Computed values

r²SCAN predicts that an O atom (bonded to 3 In and 1 Ga; 2.52 Å from the defect) at interstitial H (charge -1; as a hydroxyl; nearest metals Ga at 2.5 Å, Ga at 2.5 Å, In at 2.5 Å, In at 2.6 Å and In at 2.7 Å) in amorphous InGaO_x (In/Ga = 3/1) (remark: not checked against measurements; a learned potential made the glass; metals trap two of the electrons, and in HSE06 such forms are almost never as stable as charge +1; without the cell's charged background, about 0.2 eV higher per unit of positive charge; with the core hole its sign may differ) has a ΔEB(O 1s, initial state) with respect to the pristine-film O average of -0.02 eV and an initial-state ΔBE(O 1s) vs. the same atom without the defect of -0.13 eV.

r²SCAN gives an O atom (bonded to 1 Ga and 2 Zn; 3.17 Å from the defect) at an O vacancy holding one H (charge -1; as H on metal; the missing O was bonded to 2 In and 1 Zn; nearest metals In at 2.1 Å, In at 2.1 Å, Zn at 2.2 Å, Zn at 2.7 Å and Zn at 3.6 Å) in a-InGaZnO4 at a low density of 4.75 g/cm³ (remark: not checked against measurements; a learned potential made the glass; metals trap two of the electrons, and in HSE06 such forms are almost never as stable as charge +1; without the cell's charged background, about 0.2 eV higher per unit of positive charge; with the core hole its sign may differ) a ΔEB(O 1s, initial state) with respect to the pristine-film O average of -0.36 eV and an initial-state ΔBE(O 1s) vs. the same atom without the defect of -0.04 eV.

r²SCAN gives an O atom (bonded to 3 Ga; 2.84 Å from the defect) at an O vacancy holding one H (charge -1; as H on metal; the missing O was bonded to 3 Ga; nearest metals Ga at 1.6 Å, In at 1.8 Å, Ga at 2.1 Å, Ga at 3.1 Å and Ga at 3.4 Å) in amorphous InGaO_x (In/Ga = 1/5) (remark: not checked against measurements; a learned potential made the glass; metals trap two of the electrons, and in HSE06 such forms are almost never as stable as charge +1; without the cell's charged background, about 0.2 eV higher per unit of positive charge; with the core hole its sign may differ) a ΔEB(O 1s, initial state) with respect to the pristine-film O average of 0.67 eV and an initial-state ΔBE(O 1s) vs. the same atom without the defect of 0.42 eV.

r²SCAN predicts that an O atom (bonded to 1 In and 2 Ga; 2.71 Å from the defect) at interstitial H (charge -1; as H on metal; nearest metals Ga at 1.6 Å, Zn at 2.5 Å, Ga at 2.7 Å, In at 2.9 Å and In at 3.3 Å) in amorphous 1:4:1 indium-gallium-zinc oxide (remark: not checked against measurements; a learned potential made the glass; usually not the lowest form at this charge; without the cell's charged background, about 0.2 eV higher per unit of positive charge; with the core hole its sign may differ) has a ΔEB(O 1s, initial state) with respect to the pristine-film O average of -0.32 eV and an initial-state ΔBE(O 1s) vs. the same atom without the defect of -0.48 eV.

r²SCAN predicts that an O atom (bonded to 1 In, 1 Ga and 1 Zn; 3.52 Å from the defect) at an O vacancy (charge +2; the missing O was bonded to 3 In; nearest metals In at 2.2 Å, In at 2.9 Å, In at 3.0 Å, Zn at 3.1 Å and Ga at 3.6 Å) in amorphous 2:1:2 indium-gallium-zinc oxide (remark: not checked against measurements; a learned potential made the glass; without the cell's charged background, about 0.2 eV higher per unit of positive charge; with the core hole its sign may differ) has a ΔEB(O 1s, initial state) with respect to the pristine-film O average of 0.04 eV and an initial-state ΔBE(O 1s) vs. the same atom without the defect of 0.07 eV.

r²SCAN predicts that an O atom (bonded to 2 In and 1 Ga; 3.62 Å from the defect) at interstitial H (charge -1; as a hydroxyl; nearest metals Zn at 2.3 Å, Zn at 2.4 Å, Ga at 2.5 Å, Ga at 2.6 Å and In at 2.6 Å) in amorphous 3:1:1 indium-gallium-zinc oxide (remark: not checked against measurements; a learned potential made the glass; it may ionize in a larger cell; metals trap two of the electrons, and in HSE06 such forms are almost never as stable as charge +1; without the cell's charged background, about 0.2 eV higher per unit of positive charge; with the core hole its sign may differ) has a ΔEB(O 1s, initial state) with respect to the pristine-film O average of -0.15 eV and an initial-state ΔBE(O 1s) vs. the same atom without the defect of 0.01 eV.

r²SCAN predicts that an O atom (bonded to 3 In and 1 Zn; 3.07 Å from the defect) at interstitial H (charge -1; as H on metal; nearest metals Zn at 1.7 Å, In at 2.0 Å, In at 2.8 Å, In at 3.0 Å and Zn at 3.1 Å) in amorphous 5:1:6 indium-gallium-zinc oxide (remark: not checked against measurements; a learned potential made the glass; usually not the lowest form at this charge; without the cell's charged background, about 0.2 eV higher per unit of positive charge; with the core hole its sign may differ) has a ΔEB(O 1s, initial state) with respect to the pristine-film O average of -0.14 eV and an initial-state ΔBE(O 1s) vs. the same atom without the defect of 0.14 eV.

r²SCAN gives an O atom (neighbours Ga at 1.79 Å (which has 4 O), In at 2.08 Å (5 O), In at 2.31 Å (6 O); 2.77 Å from the defect) at an O vacancy holding one H (charge -1; as H on metal; the missing O was bonded to 1 In and 2 Ga; nearest metals Ga at 1.9 Å, In at 2.5 Å, Ga at 2.7 Å, In at 3.0 Å and In at 3.6 Å) in amorphous 1:2:1 indium-gallium-zinc oxide (remark: not checked against measurements; a learned potential made the glass; metals trap two of the electrons, and in HSE06 such forms are almost never as stable as charge +1; includes a lasting rearrangement of the glass; without the cell's charged background, about 0.2 eV higher per unit of positive charge; with the core hole its sign may differ) a ΔEB(O 1s, initial state) with respect to the pristine-film O average of 0.08 eV and an initial-state ΔBE(O 1s) vs. the same atom without the defect of 0.34 eV.

r²SCAN predicts that an O atom (bonded to 3 Ga; 2.79 Å from the defect) at interstitial H (charge -1; as H on metal; nearest metals Ga at 1.6 Å, Ga at 2.0 Å, Ga at 2.7 Å, Ga at 2.8 Å and Ga at 3.2 Å) in non-crystalline Ga2O3 (remark: not checked against measurements; a learned potential made the glass; usually not the lowest form at this charge; without the cell's charged background, about 0.2 eV higher per unit of positive charge; with the core hole its sign may differ) has a ΔEB(O 1s, initial state) with respect to the pristine-film O average of 0.66 eV and an initial-state ΔBE(O 1s) vs. the same atom without the defect of 0.14 eV.

r²SCAN predicts that an O atom (neighbours Zn at 1.79 Å (which has 3 O), In at 2.06 Å (5 O), In at 2.06 Å (5 O); 3.19 Å from the defect) at an O vacancy (charge +2; the missing O was bonded to 2 In, 1 Ga and 1 Zn; nearest metals In at 2.1 Å, In at 2.3 Å, Ga at 2.4 Å, Zn at 2.9 Å and Ga at 3.3 Å) in amorphous In-Ga-Zn oxide (In:Ga:Zn = 3:1:2) (remark: not checked against measurements; a learned potential made the glass; includes a lasting rearrangement of the glass; without the cell's charged background, about 0.2 eV higher per unit of positive charge; with the core hole its sign may differ) has a ΔEB(O 1s, initial state) with respect to the pristine-film O average of 0.07 eV and an initial-state ΔBE(O 1s) vs. the same atom without the defect of 0.74 eV.

r²SCAN gives an O atom (bonded to 3 Ga and 1 Zn; 2.85 Å from the defect) at interstitial H (charge -1; as H on metal; nearest metals Ga at 1.6 Å, Zn at 1.8 Å, Ga at 3.0 Å, Ga at 3.3 Å and Zn at 3.4 Å) in amorphous In-Ga-Zn oxide (In:Ga:Zn = 1:3:2) (remark: not checked against measurements; a learned potential made the glass; usually not the lowest form at this charge; without the cell's charged background, about 0.2 eV higher per unit of positive charge; with the core hole its sign may differ) a ΔEB(O 1s, initial state) with respect to the pristine-film O average of 0.22 eV and an initial-state ΔBE(O 1s) vs. the same atom without the defect of 0.05 eV.

r²SCAN gives an O atom (bonded to 3 In; to 4 In without the defect; 3.93 Å from the defect) at an O vacancy (charge +2; the missing O was bonded to 2 In and 1 Ga; nearest metals In at 2.0 Å, In at 2.2 Å, Ga at 2.3 Å, In at 3.6 Å and Zn at 3.8 Å) in amorphous In-Ga-Zn oxide (In:Ga:Zn = 10:1:1) (remark: not checked against measurements; a learned potential made the glass; includes a lasting rearrangement of the glass; without the cell's charged background, about 0.2 eV higher per unit of positive charge; with the core hole its sign may differ) a ΔEB(O 1s, initial state) with respect to the pristine-film O average of -0.76 eV and an initial-state ΔBE(O 1s) vs. the same atom without the defect of -0.24 eV.

r²SCAN predicts that an O atom (bonded to 2 In and 1 Zn; 2.95 Å from the defect) at an O vacancy holding one H (charge +1; as H on metal; the missing O was bonded to 3 In and 1 Zn; nearest metals In at 1.9 Å, In at 2.2 Å, In at 2.3 Å, Ga at 3.5 Å and Zn at 3.5 Å) in amorphous 2:1:1 indium-gallium-zinc oxide (remark: not checked against measurements; a learned potential made the glass; includes a lasting rearrangement of the glass; without the cell's charged background, about 0.2 eV higher per unit of positive charge; with the core hole its sign may differ) has a ΔEB(O 1s, initial state) with respect to the pristine-film O average of -0.69 eV and an initial-state ΔBE(O 1s) vs. the same atom without the defect of 0.04 eV.

r²SCAN gives an O atom (bonded to 2 In and 1 Ga; 2.63 Å from the defect) at an O vacancy (charge 0; the missing O was bonded to 1 In, 1 Ga and 1 Zn; nearest metals Ga at 1.5 Å, Zn at 1.6 Å, In at 2.1 Å, In at 3.2 Å and In at 3.4 Å) in amorphous 4:2:3 indium-gallium-zinc oxide (remark: not checked against measurements; a learned potential made the glass; with the core hole its sign may differ) a ΔEB(O 1s, initial state) with respect to the pristine-film O average of -0.04 eV and an initial-state ΔBE(O 1s) vs. the same atom without the defect of -0.11 eV.

r²SCAN predicts that an O atom (bonded to 2 In and 2 Zn; 3.97 Å from the defect) at interstitial H (charge -1; as a hydroxyl; nearest metals Zn at 2.4 Å, In at 2.6 Å, Zn at 2.6 Å, In at 2.7 Å and Zn at 2.9 Å) in amorphous 5:1:3 indium-gallium-zinc oxide (remark: not checked against measurements; a learned potential made the glass; it may ionize in a larger cell; metals trap two of the electrons, and in HSE06 such forms are almost never as stable as charge +1; includes a lasting rearrangement of the glass; without the cell's charged background, about 0.2 eV higher per unit of positive charge; with the core hole its sign may differ) has a ΔEB(O 1s, initial state) with respect to the pristine-film O average of -0.09 eV and an initial-state ΔBE(O 1s) vs. the same atom without the defect of -0.35 eV.

r²SCAN gives an O atom (neighbours Zn at 1.96 Å (which has 4 O), Zn at 1.98 Å (4 O), Zn at 2.01 Å (4 O), In at 2.20 Å (6 O); 2.57 Å from the defect) at an O vacancy (charge 0; the missing O was bonded to 1 Ga and 3 Zn; nearest metals Ga at 1.4 Å, Zn at 1.7 Å, Zn at 2.0 Å, Zn at 2.2 Å and In at 2.9 Å) in amorphous 1:1:2 indium-gallium-zinc oxide (remark: not checked against measurements; a learned potential made the glass; with the core hole its sign may differ) a ΔEB(O 1s, initial state) with respect to the pristine-film O average of 0.08 eV and an initial-state ΔBE(O 1s) vs. the same atom without the defect of 0.45 eV.

r²SCAN predicts that an O atom (neighbours Ga at 1.84 Å (which has 4 O), Ga at 1.86 Å (5 O), Zn at 1.92 Å (5 O)) in amorphous 2:3:1 indium-gallium-zinc oxide (defect-free, quenched sample 2) (remark: not checked against measurements; a learned potential made the glass) has a ΔEB(O 1s, initial state) with respect to the pristine-film O average of -0.36 eV.

r²SCAN gives an O atom (bonded to 2 In and 1 Ga; 3.55 Å from the defect) at an O vacancy holding two H (charge +2; as one H on metal and a hydroxyl; the missing O was bonded to 4 In; nearest metals In at 2.1 Å, In at 2.2 Å, In at 2.3 Å, In at 2.7 Å and In at 3.6 Å) in amorphous 4:1:1 indium-gallium-zinc oxide (remark: not checked against measurements; a learned potential made the glass; includes a lasting rearrangement of the glass; without the cell's charged background, about 0.2 eV higher per unit of positive charge; with the core hole its sign may differ) a ΔEB(O 1s, initial state) with respect to the pristine-film O average of 0.40 eV and an initial-state ΔBE(O 1s) vs. the same atom without the defect of -0.02 eV.

r²SCAN gives an O atom (bonded to 1 In and 2 Zn; to 2 In and 2 Zn without the defect; 2.56 Å from the defect) at an O vacancy holding two H (charge 0; as two H on metals; the missing O was bonded to 4 In; nearest metals In at 2.3 Å, In at 2.6 Å, In at 2.6 Å, In at 2.8 Å and Zn at 3.0 Å) in amorphous InZnO_x (In/Zn = 1/2) (remark: not checked against measurements; a learned potential made the glass; with the core hole its sign may differ) a ΔEB(O 1s, initial state) with respect to the pristine-film O average of -0.40 eV and an initial-state ΔBE(O 1s) vs. the same atom without the defect of -0.43 eV.

r²SCAN gives an O atom (bonded to 2 In and 1 Ga; 3.71 Å from the defect) at interstitial H (charge +1; as a hydroxyl; nearest metals Ga at 2.4 Å, In at 2.7 Å, Ga at 2.8 Å, Ga at 3.0 Å and In at 3.2 Å) in amorphous InGaO_x (In/Ga = 2/1) (remark: not checked against measurements; a learned potential made the glass; without the cell's charged background, about 0.2 eV higher per unit of positive charge; with the core hole its sign may differ) a ΔEB(O 1s, initial state) with respect to the pristine-film O average of -0.08 eV and an initial-state ΔBE(O 1s) vs. the same atom without the defect of -0.04 eV.

r²SCAN gives an O atom (bonded to 2 Ga and 1 Zn; 2.70 Å from the defect) at interstitial H (charge -1; as H on metal; nearest metals Ga at 1.6 Å, Ga at 2.5 Å, Ga at 2.8 Å, Ga at 3.0 Å and Ga at 3.3 Å) in amorphous GaZnO_x (Ga/Zn = 5/1) (remark: not checked against measurements; a learned potential made the glass; usually not the lowest form at this charge; without the cell's charged background, about 0.2 eV higher per unit of positive charge; with the core hole its sign may differ) a ΔEB(O 1s, initial state) with respect to the pristine-film O average of -0.40 eV and an initial-state ΔBE(O 1s) vs. the same atom without the defect of 0.07 eV.

PBEsol on HSE06 geometries gives the model's only O atom bonded to three Zn and one In in the amorphous InGaZnO4 in a stack of amorphous SiO2 on amorphous InGaZnO4 (remark: atoms' shifts narrowly missed their lab check; one small model of the interface) an initial-state XPS shift of the O 1s line relative to its mean position within the amorphous InGaZnO4 of -0.15 eV.

r²SCAN predicts that an O atom (bonded to 3 In; 1.68 Å from the defect) at interstitial H (charge -1; as a hydroxyl; nearest metals Ga at 2.3 Å, In at 2.5 Å, In at 2.8 Å, In at 3.1 Å and In at 3.4 Å) in amorphous InGaO_x (In/Ga = 1/1) (remark: not checked against measurements; a learned potential made the glass; metals trap two of the electrons, and in HSE06 such forms are almost never as stable as charge +1; includes a lasting rearrangement of the glass; without the cell's charged background, about 0.2 eV higher per unit of positive charge; with the core hole its sign may differ) has a ΔEB(O 1s, initial state) with respect to the pristine-film O average of 0.13 eV and an initial-state ΔBE(O 1s) vs. the same atom without the defect of 0.39 eV.

r²SCAN gives an O atom (bonded to 3 In; 3.18 Å from the defect) at an O vacancy holding one H (charge +1; as H on metal; the missing O was bonded to 4 In; nearest metals In at 1.9 Å, In at 2.2 Å, In at 2.3 Å, In at 2.5 Å and In at 3.7 Å) in non-crystalline In2O3 (remark: not checked against measurements; a learned potential made the glass; without the cell's charged background, about 0.2 eV higher per unit of positive charge; with the core hole its sign may differ) a ΔEB(O 1s, initial state) with respect to the pristine-film O average of -0.04 eV and an initial-state ΔBE(O 1s) vs. the same atom without the defect of 0.14 eV.

r²SCAN gives an O atom (bonded to 1 In and 2 Zn; to 1 In and 3 Zn without the defect; 1.64 Å from the defect) at interstitial H (charge +1; as a hydroxyl; nearest metals Zn at 2.4 Å, Zn at 2.4 Å, Zn at 2.5 Å, Zn at 2.7 Å and Zn at 2.8 Å) in amorphous 1:1:4 indium-gallium-zinc oxide (remark: not checked against measurements; a learned potential made the glass; without the cell's charged background, about 0.2 eV higher per unit of positive charge; with the core hole its sign may differ) a ΔEB(O 1s, initial state) with respect to the pristine-film O average of -0.24 eV and an initial-state ΔBE(O 1s) vs. the same atom without the defect of 0.05 eV.

r²SCAN predicts that an O atom (bonded to 2 In and 1 Ga; to 3 In and 1 Ga without the defect; 3.47 Å from the defect) at interstitial H (charge +1; as a hydroxyl; nearest metals In at 2.6 Å, In at 2.8 Å, In at 2.9 Å, In at 3.0 Å and Ga at 3.1 Å) in amorphous 2:2:1 indium-gallium-zinc oxide (remark: not checked against measurements; a learned potential made the glass; without the cell's charged background, about 0.2 eV higher per unit of positive charge; with the core hole its sign may differ) has a ΔEB(O 1s, initial state) with respect to the pristine-film O average of -0.38 eV and an initial-state ΔBE(O 1s) vs. the same atom without the defect of 0.01 eV.